Simulation summary

According to MACE-MPA-0 (machine-learned potential), Sb2Al3P4As (space group R3m) (remark: without LO-TO splitting) has a highest zone-center phonon frequency of 402 cm-1.
According to MACE-MPA-0 (machine-learned potential), NaBiHfTiO6 (space group #216) has a volume of 12.8 Å³/atom.
According to MS2, Co (cobalt) (space group #225) (NM calculation) (remark: doubtful: it includes the strain energy of another functional's geometry) has an energy relative to the ferromagnetic start of 374.0 meV per Co atom.
According to PBEsol, a 2D sheet of GaS (gallium(II) sulfide) has an ionization energy of 6.32 eV.
According to PBE, Bi2InGaO6 (space group #187) (fixed Lu2InGaO6 cell) has a mean electron effective mass of 0.38 m_e.
According to PBE+D3(BJ), Ag2P2S3Te3 (space group #8) has a calculated band gap of 0.23 eV.
At the SCAN level, Li3Sb (space group Fm-3m) (remark: doubtful: the result may have an error that comes from the set-up or the analysis) shows a shear modulus (Hill average) of 11.73 GPa, a Young's modulus (Hill average) of 31.03 GPa, an elastic constant C11 of 42.85 GPa, an elastic constant C12 of 22.36 GPa and an elastic constant C44 of 12.83 GPa.
According to PBEsol, Ta2SiGe (space group #25) (uniaxial [010] strain of +1.5%, laterally clamped) has a density of states within about 0.2 eV of the Fermi level of 0.360 states/eV per atom, a mean Fermi velocity of 7.012 10⁵ m/s, an energy relative to the unstrained cell of 3.618 meV/atom and a uniaxial stress, positive in tension of 4.766 GPa.